Calculated properties

When V segregated at the Σ5 (210)[001] symmetric tilt grain boundary in fcc Cu (substitutional at the most open Cu site, one solute per 0.86 nm²) is calculated with DFT-r2SCAN (remark: this method missed its lab check), the E$_{seg}$ relative to a substitutional site in bulk Cu (negative if bound) is -0.29 eV.